Calculated properties

Li3NbO4 (space group C2/m) by LDA -> E_f -2.68 eV/atom
scandium yttrium nitride (Sc5YN6) (space group Pmmm, orthorhombic) by PET-OMAD-S (machine-learned potential) -> V/N 11.7 Å^3/atom
FeCo2AlC (space group P4/mmm) by PBEsol -> V/N 10.0 Å^3/atom
copper aluminum gallium oxide (Cu2AlGa3O8) (space group R-3m, rhombohedral) by HSE06 -> V/N 10.1 Å^3/atom